Within r2SCAN, the Sr-Zn compound Sr2Zn7 [R-3m] is found to have an enthalpy of formation of -0.21 eV/atom.
Within r2SCAN+U+rVV10, Ca2Cu(PO4)2 [C2/m] is found to have a net spin moment of 0.00 μB per atom.
K2NiF4-type Ba2RuO4 was studied in r2SCAN, for the best-conducting or the mean polarisation (remark: above a zero of ε1 at 0.26 eV that is too damped to count), where its lowest plasmon energy for the most conductive or the average polarisation equals 0.96 eV.
the Ti-Zn-Al compound Ti2Zn3Al3 [P4mm] was studied in r2SCAN, where its cell volume per atom equals 14.9 Å³/atom.
Within r2SCANh, cuspidine-type La4Ga2O9 is found to have an enthalpy of formation of -3.25 eV/atom.
bismuth aluminum oxide (Bi3Al5O12) [Ia-3d] was studied in HSE06, where its calculated smallest direct gap equals 4.59 eV.
Within r2SCAN+U, cadmium gold oxide (CdAu2O4) [I4_1/a] is found to have a net spin moment of 0.00 μB per atom.
Within HSE06, Mg4Se3S [R3m] is found to have a calculated smallest direct gap of 3.63 eV, a ρ_calc of 2.98 g cm⁻³ and an E_compound − E_competing phases of 18 meV/atom.